SrPtAs, (11-20) film, about 11 Å thick (on the ordered crystal's own axes), with Na for the outermost Sr by r²SCAN → D(E) averaged from about 0.2 eV below to about 0.2 eV above EF 0.474 states/eV per atom
hexagonal Hf6Sb2As (10-10) surface [P-62m], thickness t = 6.5 Å by HSE06 → D(E) averaged from about 0.2 eV below to about 0.2 eV above EF 0.426 states/eV per atom
LaIrAl intermetallic, (010) film, thickness: approx. 8 Å, indexing: ordered cell, substitution: Sb for outermost Al by PBEsol → D(E) averaged from about 0.2 eV below to about 0.2 eV above EF 0.564 states/eV per atom
tetragonal barium nickel gold phosphide BaNiAuP [P4/nmm] by HISS → D(E) averaged from about 0.2 eV below to about 0.2 eV above EF 0.503 states/eV per atom
monoclinic PtHfSe2Te2 [Cm], sheet, layer count 2 by LDA → D(E) averaged from about 0.2 eV below to about 0.2 eV above EF 0.187 states/eV per atom
hexagonal La2Zn3Al6 intermetallic [P-62m], (10-10) surface plane, thickness t = 13.4 Å by PBEsol → D(E) averaged from about 0.2 eV below to about 0.2 eV above EF 0.557 states/eV per atom
tetragonal CuAl8 intermetallic [I4/mmm] by r²SCAN → D(E) averaged from about 0.2 eV below to about 0.2 eV above EF 0.299 states/eV per atom
tetragonal Nb5Mo4 intermetallic [I4/mmm], (110) surface plane, thickness t = 13.6 Å by r²SCAN → D(E) averaged from about 0.2 eV below to about 0.2 eV above EF 0.813 states/eV per atom
cubic Mg2AuAg intermetallic [Fm-3m] by TM → D(E) averaged from about 0.2 eV below to about 0.2 eV above EF 0.273 states/eV per atom, mean carrier speed at the Fermi energy 12.65 10⁵ m/s
hexagonal titanium iridium germanide Ti3Ir2Ge3 (10-10) surface [P-62m], thickness t = 18.3 Å by optB88-vdW → D(E) averaged from about 0.2 eV below to about 0.2 eV above EF 0.782 states/eV per atom
orthorhombic zinc vanadium oxide ZnVO3 (100) surface [Pnma], thickness t = 7.7 Å by PBEsol → D(E) averaged from about 0.2 eV below to about 0.2 eV above EF 0.256 states/eV per atom, DOS spin polarization near EF 92.21 %, maximum local spin moment 1.274 μB
VRh3 [P63/mmc], (0001) surface, 8.5 Å film by r2SCAN+rVV10 → D(E) averaged from about 0.2 eV below to about 0.2 eV above EF 1.112 states/eV per atom
Ni3Ge [I4/mmm], (100) surface, 7.2 Å film by r²SCAN → D(E) averaged from about 0.2 eV below to about 0.2 eV above EF 1.113 states/eV per atom
tetragonal cobalt germanide Co2Ge [P4/nmm] by OFR2 → D(E) averaged from about 0.2 eV below to about 0.2 eV above EF 0.947 states/eV per atom, DOS spin polarization near EF -68.37 %, maximum local spin moment 1.189 μB
hexagonal MoNiCu intermetallic [P-6m2] by PBEsol → D(E) averaged from about 0.2 eV below to about 0.2 eV above EF 0.405 states/eV per atom, mean carrier speed at the Fermi energy 4.430 10⁵ m/s, G_VRH 110.5 GPa, Young's modulus (Voigt–Reuss–Hill average) 287.5 GPa, single-crystal elastic constant C11 414.5 GPa, single-crystal elastic constant C12 170.8 GPa
tetragonal sodium lithium chromium oxide NaLi2CrO4 [I-42m] by WC → D(E) averaged from about 0.2 eV below to about 0.2 eV above EF 0.510 states/eV per atom, DOS spin polarization near EF 100 %, maximum local spin moment 0.900 μB